{"formula": "Mg3Zn3P4", "sg": "P-43m", "xc": "DFT-PBE", "heat of formation [eV atom⁻¹]": -0.28}
{"formula": "Cu2VYSi4", "sg": "P4mm, No. 99", "xc": "PET-MAD-S 1.6 (machine-learned potential)", "heat of formation [eV atom⁻¹]": -0.32}
{"formula": "TiHfLaLiO6", "sg": "F-43m, No. 216", "xc": "DFT-PBEsol", "heat of formation [eV atom⁻¹]": -3.15}
{"formula": "GaB3N3P", "sg": "P3m1, No. 156", "xc": "PBE+D3(BJ)", "heat of formation [eV atom⁻¹]": 0.14}
{"formula": "AlInO3", "sg": "Pm-3m, No. 221", "xc": "DFT (r2SCAN)", "remark": "doubtful: it includes the strain energy of another functional's geometry", "heat of formation [eV atom⁻¹]": -2.14}
{"formula": "Sn4PbS3Te2", "sg": "R3m", "xc": "DFT-PBE", "heat of formation [eV atom⁻¹]": -0.38}
{"formula": "V2LiO5", "sg": "Pmmn, No. 59", "xc": "DFT-PBEsol", "heat of formation [eV atom⁻¹]": -2.40}
{"formula": "W3Ti3SiGe2", "sg": "P-62m, No. 189", "xc": "DFT (r2SCAN)", "heat of formation [eV atom⁻¹]": -0.42}
{"formula": "SnMgSeTe", "sg": "P-6m2, No. 187", "xc": "r2SCAN+D3(BJ)", "heat of formation [eV atom⁻¹]": -0.47}
{"formula": "AgLiB2C2", "sg": "P-3m1, No. 164", "xc": "SevenNet-l3i5 (machine-learned potential)", "remark": "doubtful: it relaxed to a cell whose proportions differ from the given one's by over 8%", "heat of formation [eV atom⁻¹]": -0.10}
{"formula": "WLaSb3", "sg": "Pbcm, No. 57", "xc": "DFT (r2SCAN)", "remark": "doubtful: it includes the strain energy of another functional's geometry", "heat of formation [eV atom⁻¹]": -0.42}
{"formula": "GaLiO2", "sg": "P4/mmm, No. 123", "xc": "DFT-PBE", "heat of formation [eV atom⁻¹]": -1.79}
{"formula": "InPt6As", "sg": "P4/mmm, No. 123", "xc": "PET-MAD-S 1.6 (machine-learned potential)", "heat of formation [eV atom⁻¹]": -0.23}
{"formula": "Mg2Cd3Sn3O8", "sg": "P4mm", "xc": "MACE-MPA-0 (machine-learned potential)", "remark": "doubtful: it includes the strain energy of another functional's geometry", "heat of formation [eV atom⁻¹]": -1.41}
{"formula": "In4Pd3Au", "sg": "P3m1, No. 156", "xc": "DFT (LDA)", "remark": "doubtful: it includes the strain energy of another functional's geometry", "heat of formation [eV atom⁻¹]": -0.19}
{"formula": "PbCaTi2O6", "sg": "P4/mmm", "xc": "MACE-MPA-0 (machine-learned potential)", "heat of formation [eV atom⁻¹]": -2.83}
{"formula": "CrBa2SbO6", "sg": "Fm-3m, No. 225", "xc": "PBE+U", "heat of formation [eV atom⁻¹]": -2.63}
{"formula": "SbNbSe2Te2", "sg": "P-6m2", "xc": "PBE+D3(BJ)", "heat of formation [eV atom⁻¹]": -0.34}
{"formula": "Co9NbTaTi", "sg": "P4mm, No. 99", "xc": "DFT-PBEsol", "remark": "doubtful: it includes the strain energy of another functional's geometry", "heat of formation [eV atom⁻¹]": -0.25}
{"formula": "NiGe", "sg": "P6_3/mmc, No. 194", "xc": "RPBE", "remark": "doubtful: it includes the strain energy of another functional's geometry", "heat of formation [eV atom⁻¹]": -0.22}
{"formula": "Nb3AsP2", "sg": "Imm2, No. 44", "xc": "PET-OMat-S (machine-learned potential)", "heat of formation [eV atom⁻¹]": -0.87}
{"formula": "MoTaS4", "case": "nanosheet", "xc": "DFT-PBE", "heat of formation [eV atom⁻¹]": -0.95}
{"formula": "Bi2Ag", "sg": "P6/mmm, No. 191", "xc": "PET-OMAD-S (machine-learned potential)", "heat of formation [eV atom⁻¹]": 0.22}
{"formula": "Ti2WCN2", "sg": "P3m1", "xc": "DFT-PBEsol", "heat of formation [eV atom⁻¹]": -1.17}
{"formula": "CdZnS2", "sg": "R3m", "xc": "MACE-MPA-0 (machine-learned potential)", "heat of formation [eV atom⁻¹]": -0.70}
{"formula": "TiTeO4", "sg": "Cmmm", "xc": "MACE-MPA-0 (machine-learned potential)", "heat of formation [eV atom⁻¹]": -2.06}
{"formula": "CuNiCl4", "sg": "Cmmm", "xc": "LAK", "remark": "doubtful: it includes the strain energy of another functional's geometry", "heat of formation [eV atom⁻¹]": -0.95}
{"formula": "Ga4As3P", "sg": "P-43m, No. 215", "xc": "DFT-PBE", "heat of formation [eV atom⁻¹]": -0.36}
{"formula": "ReWS4", "sg": "P-3m1, No. 164", "xc": "PBE+D3(BJ)", "heat of formation [eV atom⁻¹]": -0.67}
{"formula": "Mo3TiS8", "sg": "P-6m2, No. 187", "xc": "PBE+D3(BJ)", "heat of formation [eV atom⁻¹]": -1.06}
{"formula": "SnAg2Zn", "sg": "Fm-3m, No. 225", "xc": "SevenNet-l3i5 (machine-learned potential)", "heat of formation [eV atom⁻¹]": 0.06}
{"formula": "CrCsCl3", "sg": "C2/m, No. 12", "xc": "DFT-PBEsol", "remark": "not the ground state", "heat of formation [eV atom⁻¹]": -1.41}